DFT results

r²SCAN gives tetragonal Au₂InGaTe₄ (I4̄2m, tetragonal) a ΔEf of -0.27 eV per atom. Measurements on unstrained ZnS (β (cubic)) find a band gap of 3.6 eV (direct). rVV10 predicts that rhombohedral ZnS (R3m, rhombohedral) (+4.5% (0001) biaxial strain, out-of-plane dimension fixed) has a computed energy band gap of 1.40 eV. GGA-PBEsol gives tetragonal La₂Co₂GeSi (P4mm, tetragonal) a near-Fermi-level density of states (DOS, window half-width ≈ 0.2 eV) of 0.545 states/eV per atom, an electron spin polarization in an energy window around EF of 33.96 %, a polycrystalline shear modulus in the Voigt-Reuss-Hill approximation of 34.32 GPa, an aggregate Young's modulus Y (VRH) of 87.45 GPa, a stiffness matrix element C11 of 147.5 GPa and a stiffness matrix element C12 of 41.79 GPa. optB86b-vdW gives monoclinic VNi₅ (C2/m, monoclinic) (+0.5% [001] uniaxial strain) a near-Fermi-level density of states (DOS, window half-width ≈ 0.2 eV) of 1.039 states/eV per atom. PET-OMat-S (machine-learned potential) predicts that Ba4SbCl5 (Immm) has a polycrystalline shear modulus in the Voigt-Reuss-Hill approximation of 11.10 GPa, an aggregate Young's modulus Y (VRH) of 28.58 GPa, a maximum zone-centre phonon frequency ω_max of the modelled cell of 170.1 1/cm, a VRH Poisson's ratio of 0.288, a longitudinal wave speed cL in a polycrystal of 3.224 km/s and a S-wave velocity of the polycrystalline material of 1.760 km/s. DD-PBE0 predicts that tetragonal HfTiN₂O (I4mm, tetragonal) has a computed direct gap Eg,dir of 2.349 eV. HSE predicts that tetragonal Ag₂CuVTe₄ (P4̄2m, tetragonal) has a ΔEf of -0.29 eV per atom. GGA-PBEsol gives tetragonal Cr₂Ni₅Pt (I4/mmm, tetragonal) a near-Fermi-level density of states (DOS, window half-width ≈ 0.4 eV) of 1.215 states/eV per atom, a polycrystalline shear modulus in the Voigt-Reuss-Hill approximation of 119.2 GPa, an aggregate Young's modulus Y (VRH) of 305.0 GPa, a maximum zone-centre phonon frequency ω_max of the modelled cell of 302.2 1/cm, a maximum local spin moment of 2.152 μB and a VRH Poisson's ratio of 0.279. LAK predicts that orthorhombic Ag₃CuNi₂Sn₂ (Amm2, orthorhombic) has a near-Fermi-level density of states (DOS, window half-width ≈ 0.2 eV) of 0.434 states/eV per atom. BEEF-vdW gives tetragonal CuAuHgSiSe₄ (I4̄, tetragonal) a maximum zone-centre phonon frequency ω_max of the modelled cell of 365.0 1/cm. vdW-DF3-opt2 gives rhombohedral Ag₂Ni₃Sn₂ (R3̄m, rhombohedral) a near-Fermi-level density of states (DOS, window half-width ≈ 0.2 eV) of 0.479 states/eV per atom. GGA-PBEsol predicts that AuPdAgIn (Pmmm) (remark: without LO-TO splitting) has an ω_max(Γ) of 170 1/cm. GGA-PBEsol predicts that orthorhombic Ag₃Au₅ (Amm2, orthorhombic) has a K0 of 151 GPa. r²SCAN+D3(BJ) gives triclinic Sb₃P (P1̄, triclinic) a softest optical mode frequency at q = 0 (negative if unstable) of 45.04 1/cm. r²SCAN predicts that orthorhombic GaAuO₃ (Cmmm, orthorhombic) has a computed energy band gap of 1.48 eV. PET-MAD-S 1.6 (machine-learned potential) predicts that rhombohedral FrLuSe₂ (R3̄m, rhombohedral) has a softest optical mode frequency at q = 0 (negative if unstable) of 33.35 1/cm.